Compound, Symmetry, System, Method, Remark, Result
Ni2SiO4 olivine, -, -, r²SCAN+U, -, vibrational free energy (50 K) 81 meV/atom; vibrational free energy (100 K) 80 meV/atom; vibrational free energy (200 K) 74 meV/atom; vibrational free energy (298 K) 61 meV/atom; vibrational free energy (600 K) -11 meV/atom; vibrational free energy (1000 K) -160 meV/atom
monoclinic TlZnPO4, P21, -, r2SCAN, -, refractive indices for light polarised (along b) 1.810; refractive indices for light polarised (at θ = 72° from z and φ = 180° from x) 1.810; refractive indices for light polarised (at θ = 18° from z and φ = 0° from x) 1.811
triclinic LiH4IO6·H2O, P-1, electrons, HSE06 with spin–orbit coupling, -, highest power factor over relaxation time (300 K) 3.5 ×10¹⁰ W/(m K² s); highest power factor over relaxation time (600 K) 8.6 ×10¹⁰ W/(m K² s); highest power factor over relaxation time (900 K) 13 ×10¹⁰ W/(m K² s)
monoclinic RbSbB2O6, Cc, -, r2SCAN, -, elastic constant (C44) 61.2 GPa; elastic constant (C55) 85.7 GPa; elastic constant (C66) 39.8 GPa; elastic constant (C15) 30.8 GPa; elastic constant (C25) 22.0 GPa; elastic constant (C35) 5.2 GPa
orthorhombic GaTaO4, Cmmm, at a temperature of 300 K, r2SCAN, -, median speed (heat carriers along the best direction) 3.4 km/s; median lifetime (heat carriers along the best direction) 4.8 ps
delafossite AgInO2, R-3m, -, r2SCAN, -, vibrational free energy (50 K) 53 meV/atom; vibrational free energy (100 K) 50 meV/atom; vibrational free energy (200 K) 35 meV/atom; vibrational free energy (298 K) 12 meV/atom; vibrational free energy (600 K) -97 meV/atom; vibrational free energy (1000 K) -298 meV/atom
EuRu2As2, I4/mmm, -, r2SCAN, -, volume 19 Å³/atom
hexagonal La3AgGeS7, P63, -, r2SCAN, -, strongest Raman line 360 cm-1; strongest Raman line percent of area 40; strongest Raman line efficiency 1100 ×10⁻⁹ per cm per sr; total Raman efficiency 2800 ×10⁻⁹ per cm per sr; mean electronic permittivity 6.70
orthorhombic MnGaSe3, Cmc21, at a temperature of 600 K, r²SCAN+rVV10, -, frequency below which heat is carried (50%) 46 cm-1; frequency below which heat is carried (90%) 95 cm-1
rhombohedral AuScS2, R-3m, -, r2SCAN, -, energy above hull 24 meV/atom; cohesive energy 4.73 eV/atom; density 5.59 g/cm³; formation energy with spin-orbit coupling -1.379 eV/atom
trigonal CaZn7O8, P3m1, -, r2SCAN, signs depend on the cell's orientation, piezoelectric strain coefficient (d15) -14.4 pC/N; piezoelectric strain coefficient (d22) -1.4 pC/N; piezoelectric strain coefficient (d31) -7.5 pC/N; piezoelectric strain coefficient (d33) 16.2 pC/N
hexagonal SnNb3S6, P63/mcm, -, r2SCAN, -, formation energy -1.2 eV/atom